Simulation summary

At the r2SCAN+U level, RaCoO2Cl [Cmcm] shows a volumetric mass density of 5.29 g/cc and a DFT+SOC formation energy of -2.070 eV atom⁻¹. According to r2SCAN+rVV10, C9H8O [P21/c, no. 14] has a volumetric mass density of 1.32 g/cc. At the r²SCAN level, Zn2GaSn [I-42d, no. 122] (remark: elastically unstable) shows a volumetric mass density of 6.55 g/cc. According to r2SCAN+rVV10, SrYAlSe4 [P21/m, no. 11] has a volumetric mass density of 4.68 g/cc. According to r²SCAN, KWO2F3 [Imma] has a volumetric mass density of 4.56 g/cc. According to r2SCAN+U, Ag2Ni2TeO6 [C2/m, no. 12] (remark: elastically unstable) has a volumetric mass density of 6.73 g/cc. At the r²SCAN level, TaMoCo4 [P-3m1, no. 164] shows a volumetric mass density of 11.3 g/cc. According to r2SCAN+rVV10, C6H5AgN2S [P212121, no. 19] has a volumetric mass density of 2.22 g/cc. At the r²SCAN level, NiRhTe6 [R-3, no. 148] shows a volumetric mass density of 7.84 g/cc. At the r²SCAN level, La6RuSn2 [P-62m] shows a volumetric mass density of 6.89 g/cc. According to r²SCAN, Sr2MgAu3As4 [P-4m2] has a volumetric mass density of 8.09 g/cc. According to r2SCAN+rVV10, CaSnSiS4 [P21/m] has a volumetric mass density of 3.27 g/cc. At the r²SCAN level, CsPrMo2O8 [Pccm, no. 49] (remark: elastically unstable) shows a volumetric mass density of 4.77 g/cc. According to r²SCAN, Sr4Ca3 [Immm, no. 71] has a volumetric mass density of 2.23 g/cc. At the r²SCAN level, AlAmO3 [I4/mcm] shows a volumetric mass density of 10 g/cc. According to r²SCAN, Ca2Au3Al4Ge [P-4m2, no. 115] has a volumetric mass density of 7.04 g/cc. At the r2SCAN+rVV10 level, Sr2MnAlSe5 [Cmc21, no. 36] shows a volumetric mass density of 4.82 g/cc. At the r2SCAN+U level, Rb2Ce2Fe4O9 [Cmmm, no. 65] shows a volumetric mass density of 5.60 g/cc. According to r²SCAN, CuGaOS [P21/c, no. 14] has a volumetric mass density of 4.49 g/cc. At the r²SCAN level, Sr2MnInS5 [Cmc21] shows a volumetric mass density of 3.92 g/cc. According to r²SCAN, Ti2GeO6 [Ibam, no. 72] has a volumetric mass density of 2.83 g/cc. At the r²SCAN level, ZrNbGa [P4/nmm, no. 129] (remark: elastically unstable) shows a volumetric mass density of 7.42 g/cc. According to r²SCAN, La4IrGa3 [Pmm2, no. 25] has a volumetric mass density of 7.40 g/cc. According to r²SCAN, Ba4SrBi3O12 [C2/m] has a volumetric mass density of 7.32 g/cc. At the r²SCAN level, Sc3Zr3RuBi2 [P-62m] shows a volumetric mass density of 7.40 g/cc. According to r2SCAN+rVV10, C10H14CoN8O2 [C2/m, no. 12] has a volumetric mass density of 1.60 g/cc. According to r²SCAN, Sc4MgFe [F-43m, no. 216] has a volumetric mass density of 3.27 g/cc. At the r²SCAN level, CaWON2 [Pmc21, no. 26] shows a volumetric mass density of 6.93 g/cc. At the r²SCAN level, Ag3ScF6 [P6322, no. 182] (remark: elastically unstable) shows a volumetric mass density of 5.25 g/cc. According to r²SCAN, Y3Ge6N11 [P4bm] has a volumetric mass density of 5.29 g/cc. At the r²SCAN level, CaPd5In2 [Immm, no. 71] (remark: elastically unstable) shows a volumetric mass density of 8.77 g/cc. At the r²SCAN level, K3Sb2(NO3)2F7 [C2/m, no. 12] shows a volumetric mass density of 3.42 g/cc.